optPBE-vdW predicts that ScCuSn (No. 186) has a computed VBM–CBM gap of 0.00 eV.

EV93 predicts that RbKPtH2 (No. 160) has a computed VBM–CBM gap of 2.49 eV.